First-principles data

r2SCAN+rVV10//rev-vdW-DF2 gives AlCl2F on Al/Ni-terminated NiAl(110) (remark: the same calculation in rev-vdW-DF2 missed its lab check on binding energies) a harmonic free energy of adsorption at 10 Pa (200 °C) of -0.69 eV, a harmonic free energy of adsorption at 10 Pa (300 °C) of -0.43 eV and a harmonic free energy of adsorption at 10 Pa (400 °C) of -0.17 eV.